Computed values

- freestanding Hf0.5Zr0.5O2 membrane with (-111) faces and 6 cation layers, derived from the monoclinic P21/c polymorph, Hf and Zr in alternate planes, with 2 H2O taken up on each face, doped with 1 Ti for Hf per 44 Å² cell, dopants in the outermost cation layer at the face with the higher vacuum level before doping: PBEsol on r²SCAN+rVV10 geometries (remark: the same calculation in r2SCAN+rVV10 missed its lab check) segregation energy from the film's middle (negative if favorable) -0.155 eV per Ti